InYSb2N4 (Pmm2) by PW91 -> electronic density of states near the Fermi level (within about 0.2 eV) 0.157 states/eV per atom
cesium cobalt trichloride (R-3m) by PBEsol (remark: not the ground state) -> E_f -1.20 eV per atom
Li2AgVF6 (P21/c) by PBE+U -> a-axis lattice constant 5.523 Å, lattice parameter b 5.310 Å, c-axis length 9.895 Å, β (conventional cell) 120.7 deg
MnFe4Si3 (Amm2) by PBE -> E_f -0.38 eV per atom
matlockite-type SrFCl (P4/nmm), +2.4% biaxial strain in the (001) plane by PBEsol -> energy relative to the unstrained structure 4.464 meV per atom, average of the two in-plane principal stresses (tension taken as positive) 1.603 GPa
In4ZnCdO8 (F-43m) by SevenNet-0 (machine-learned potential) -> bulk modulus B 131 GPa
AlInN2 (P3m1), +3% axial strain in the [0001] direction by GLLB-SC -> calculated minimum direct energy gap 1.556 eV [experiment: Al0.5In0.5N (alloy, wurtzite, P63mc): optical gap 2.56 eV (film, sputtered on sapphire, degenerate n-type 10^20-10^21 cm-3, Burstein-Moss shifted)]
wurtzite zinc oxide (P63mc), -2% axial strain in the [1-100] direction by r2SCAN+D3(BJ)-ATM -> hole effective mass (harmonic mean over directions) 0.581 m_e, energy relative to the unstrained structure 1.738 meV per atom, uniaxial normal stress (compression negative) -2.290 GPa [experiment: unstrained ZnO (wurtzite, P63mc): hole mass 0.59 m_e (single value)]
TiZrBa2O6 (P4/mmm), (001)-plane biaxial strain: -0.75% by PBE (remark: doubtful) -> hole effective mass (harmonic mean over directions) 1.299 m_e
VZrS2Se2 (P-3m1) by PBE+D3(BJ) -> a-axis lattice constant 3.490 Å, c-axis length 11.37 Å, ρ_calc 5.040 g/cm³, avg. NN distance rNN 2.529 Å, shortest V–neighbor distance in the first coordination shell 2.410 Å, longest V bond length in the first coordination shell 2.410 Å
Pb2SSe (R-3m), (0001)-plane biaxial strain: +1.5% by r2SCAN (remark: without LO-TO splitting) -> highest-frequency Γ mode without LO–TO splitting 187 cm^-1
NiPtGeSi (Pmn21) by PET-OMat-S (machine-learned potential) -> lowest zone-centre optic mode frequency (negative when imaginary) 67.18 cm^-1